1. Co2Ag2In3Al3 (#6), -3% isotropic strain within the (001) plane: GGA-PBEsol calculated band gap Eg 0.00 eV